Simulation summary

| compound | symmetry | theory | electronic density of states at the Fermi level N(EF) [per eV per atom] |
|---|---|---|---|
| Ba2RhO4 | I4/mmm | r²SCAN | 0.40 |
| MoV12W3 | P4/mmm, #123 | r²SCAN | 1.20 |